Computed values

crystal	system	method	remark	log10 of the rate constant of the reaction from the adsorbed state in s⁻¹ (250 °C)	log10 of the reverse rate constant in s⁻¹ (250 °C)
amorphous HfO2 with 6.7 OH per nm²	reaction O-H* + Hf(NMe2)4 → O-Hf(NMe2)3* + HNMe2 (Hf(NMe2)4 = tetrakis(dimethylamido)hafnium) at a full inhibitor layer of (diethylamino)trimethylsilane (bound by SiMe3(NEt2) + H* → SiC3H9* + C4H11N; 2.5 per nm²), less one molecule per cell,, 1.19 nm² cell, gas at 10 Pa	transition-state theory on rev-vdW-DF2//r2SCAN+rVV10	not checked against measurements; from a constrained structure, not a true saddle; one patch of a glass that a learned potential made; the top may be a constrained point on the way into the layer; with estimated vibrations	7.2	12.7